## monoclinic ZrNb₅C₅ (space group No. 12)
DFT-r2SCAN results
modulus of rigidity: 166 GPa
elastic modulus: 409 GPa
Poisson's ratio σ: 0.24
density: 7.47 g/cm3
bulk modulus of elasticity: 259 GPa
elastic anisotropy (universal index): 0.17

## Sr5Rh3 (space group P63/mcm)
DFT-r2SCAN results
small-sphere absorption in water over the 400–700 nm range: 22 μm²/μm³
small-sphere absorption in water over the 700–1350 nm range: 6.7 μm²/μm³